Computed values

Calculations on FeHf2F11 (Ibam) with r2SCAN+U yield a total magnetic moment per atom of 0.00 μ_B/atom.

With r2SCAN+rVV10, we obtain for Gd2Y2CBr5 (C2/m) a total magnetic moment per atom of 0.03 μ_B/atom.

With r²SCAN, we obtain for CeCo9Ga4 (I4/mcm) a total magnetic moment per atom of 0.94 μ_B/atom.

Calculations on MgNpS3 (P2_1/m) with r²SCAN yield a total magnetic moment per atom of 0.00 μ_B/atom.

With r2SCAN+rVV10, we obtain for Sr2MnGaSe5 (Cmc2_1) a total magnetic moment per atom of 0.44 μ_B/atom.

With r²SCAN, we obtain for AgCu4(PO4)3 (C2/c) a total magnetic moment per atom of 0.00 μ_B/atom.

Calculations on SrCoTeO5 (C2/c) with r2SCAN+U yield a total magnetic moment per atom of 0.00 μ_B/atom.

Calculations on Sr3MgIr2O9 (P-3m1) with r²SCAN yield a total magnetic moment per atom of 0.00 μ_B/atom.

With r2SCAN+rVV10, we obtain for Pu2I3F (C2/m) a total magnetic moment per atom of 2.00 μ_B/atom.

With r²SCAN, we obtain for Ba4Ag3Te (Pm) a total magnetic moment per atom of 0.06 μ_B/atom.

With r²SCAN, we obtain for Zr4AuInC2 (P-6m2) a total magnetic moment per atom of 0.09 μ_B/atom.

With r²SCAN, we obtain for Ta6MnSn2 (P-62m) a total magnetic moment per atom of 0.09 μ_B/atom.

Calculations on Y5Ge3 (I4/mcm) with r²SCAN yield a total magnetic moment per atom of 0.11 μ_B/atom.

Calculations on K2Li2NpO4 (C2/m) with r²SCAN yield a total magnetic moment per atom of 0.00 μ_B/atom.

Calculations on Ti2MnAg (P4/mmm) with r²SCAN yield a total magnetic moment per atom of 0.00 μ_B/atom.

Calculations on Mg3Fe3O8 (R-3m) with r2SCAN+U yield a total magnetic moment per atom of 0.43 μ_B/atom.